Computed values

When fluorine incorporated in place of oxygen in an amorphous In-Zn-O network (In-to-Zn ratio of 1 to 2) is calculated with HSE06 (relaxed in HSE06) (remark: a learned potential made the glass; not checked against measurements; a lower hop is often missed; one hop doesn't show how mobile it is), the standard deviation over sites of the lowest single-hop barrier (charge +1, F moves to another place) is 0.70 eV.
When H_O in a-SnZnO (Sn:Zn = 2:1) is calculated with HSE06 (relaxed in HSE06) (remark: a learned potential made the glass; not checked against measurements), the standard deviation over sites of the lowest single-hop barrier (charge +1, H moves among the metals) is 0.40 eV.
When an O vacancy holding two H in amorphous InGaZnO4 of low density (4.75 g/cm³) is calculated with DFT-r2SCAN (remark: a learned potential made the glass; not checked against measurements), the standard deviation over sites of the lowest single-hop barrier (charge 0, H moves among the metals) is 0.28 eV.
When oxygen vacancy in amorphous In–Sn–O (In:Sn = 1:1) is calculated with HSE06 (relaxed in HSE06) (remark: a learned potential made the glass; not checked against measurements), the standard deviation over sites of the lowest single-hop barrier (charge +2, the vacancy moves) is 0.27 eV.